[r2SCAN] F at the Σ11 (113)[1-10] symmetric tilt grain boundary in fcc Au, substituting on the most compressed Au site, one solute atom per 0.71 nm² (remark: this method missed its lab check): solute segregation energy, referenced to a substitutional site in bulk Au (negative values favour segregation) = 0.00 eV